Relaxed structures from a DFT study of the aqueous cleavage of the Si-N bond of Si(CH2SiH3)(OH)2-NHSiH3 (a cluster model of SiCN) by two HF; 3 further explicit waters, its parts already together

They can include metastable forms and fragments. Learned potentials proposed many of the starting structures.

The reactants' complex (1 C, 2 F, 19 H, 1 N, 5 O and 3 Si atoms, singlet), relaxed in B3LYP-D4 in a continuum of water:
31
pbc="F F F"
O -1.224 1.125 1.427
Si -0.933 0.056 0.24
O -0.91 0.665 -1.262
C -2.099 -1.354 0.364
Si -3.893 -1.026 -0.09
N 0.78 -0.548 0.539
Si 1.227 -1.352 2.109
F 1.196 1.73 -2.343
F 2.156 -0.131 -3.336
O 0.491 3.144 1.684
O 2.266 1.845 0.062
O 1.464 -2.156 -1.641
H -0.632 1.925 1.54
H -0.122 1.124 -1.667
H -1.73 -2.168 -0.285
H -2.084 -1.734 1.4
H -4.699 -2.255 0.119
H -4.459 0.057 0.755
H -4.011 -0.622 -1.514
H 1.034 -1.193 -0.261
H 2.652 -1.717 1.993
H 0.359 -2.537 2.242
H 0.992 -0.366 3.179
H 1.73 0.722 -2.904
H 1.422 0.275 0.409
H 0.196 3.971 1.273
H 1.214 2.807 1.101
H 3.233 1.892 0.078
H 1.996 1.905 -0.889
H 0.683 -2.603 -2.002
H 1.707 -1.484 -2.317

The products' complex (1 C, 2 F, 19 H, 1 N, 5 O and 3 Si atoms, singlet), relaxed in B3LYP-D4 in a continuum of water:
31
pbc="F F F"
O -1.308 0.724 0.071
Si -0.515 2.151 0.099
O 1.03 2.016 0.577
C -0.66 2.956 -1.55
Si 0.127 2.049 -2.993
N 0.496 -1.55 -0.449
Si 1.353 -2.138 -1.932
F -1.254 3.096 1.201
F 1.984 -0.219 1.269
O -1.704 -0.737 2.266
O 0.668 -0.513 3.48
O -1.224 -3.196 1.097
H -1.503 0.225 0.914
H 1.423 1.13 0.869
H -1.731 3.103 -1.776
H -0.201 3.959 -1.493
H -0.173 2.745 -4.271
H 1.601 1.983 -2.831
H -0.388 0.658 -3.091
H -0.031 -2.296 0.065
H 2.24 -3.227 -1.482
H 0.318 -2.612 -2.871
H 2.106 -0.987 -2.462
H 0.792 0.291 4.005
H -1.49 -2.396 1.61
H -0.209 -0.815 -0.639
H -0.876 -0.615 2.811
H -0.805 -3.783 1.743
H 1.227 -0.385 2.662
H 1.156 -1.097 0.257
H -2.449 -0.522 2.848

An intermediate (1 C, 2 F, 19 H, 1 N, 5 O and 3 Si atoms, singlet), relaxed in B3LYP-D4 in a continuum of water:
31
pbc="F F F"
O 1.141 0.587 -1.487
Si 1.128 0.149 0.144
O 0.419 -1.302 0.548
C 1.62 1.324 1.512
Si 1.371 0.602 3.222
N -0.777 1.042 0.072
Si -0.897 2.591 -0.828
F -2.646 -0.765 -1.686
F 2.66 -0.585 0.035
O -2.233 -1.87 0.804
O 0.443 -3.158 -1.504
O -0.601 -1.077 -2.854
H 1.996 0.443 -1.922
H -0.55 -1.394 0.714
H 2.693 1.559 1.411
H 1.075 2.279 1.479
H 1.805 1.563 4.271
H -0.065 0.292 3.459
H 2.149 -0.651 3.4
H -1.121 1.147 1.033
H -1.143 2.274 -2.247
H -2.041 3.354 -0.274
H 0.346 3.363 -0.64
H -1.738 -0.908 -2.231
H -2.745 -1.368 1.457
H -1.43 0.378 -0.366
H -2.551 -1.551 -0.067
H 1.34 -3.423 -1.76
H 0.556 -2.589 -0.705
H 0.008 -0.381 -2.503
H -0.216 -1.923 -2.49
